Simulation summary

When BTe [#42] is calculated with HSE06+D3, the volume is 21 Å³/atom.